At the PBE+D3(BJ) level, alpha-V2O5 (Pmmn) (at 2 GPa) shows a static relative permittivity of 20.1. In experiments on V2O5 (Pmmn) at ambient pressure, the static permittivity is 13.84.